Calculated properties

Formula & Case & Theory & Remark & Isotropic part of the ¹¹⁵In hyperfine interaction [MHz] & ¹¹⁵In dipolar hyperfine coupling T (A∥ = A_iso + 2T) [MHz] \\
\hline
cubic indium oxide & Hg_{In}, charge 0, spin 1/2, on the In site with 6 O at a mean 2.19 Å, about C2 symmetry, nucleus: In with 6 O at 2.14 to 2.23 Å, 4.35 Å from the atom with the most spin, mean of 2 alike & r²SCAN on HSE06 geometries & the isotropic part lacks core polarization & -30.8 & -0.52 \\